Compound, Space group, Method, Calculated VBM–CBM gap [eV]
NaYCl₄, P-1, DFT-HSE06, 5.81